compound; method; remark; breaking Ti-F bond distance at the TS [Å]; TS imaginary mode frequency with a frozen slab (absolute value) [cm^-1]; net Bader charge of the adsorbate at the transition state [e]; zero-point energy correction to the forward activation energy [eV]
dissociation of adsorbed TiF4 into adsorbed TiF3 and F on Si/Ti-terminated C54 TiSi2(131) (a < b < c setting); rev-vdW-DF2; the barrier may be too low, as DFT didn't follow the whole path; 3.04; 50; -0.66; -0.01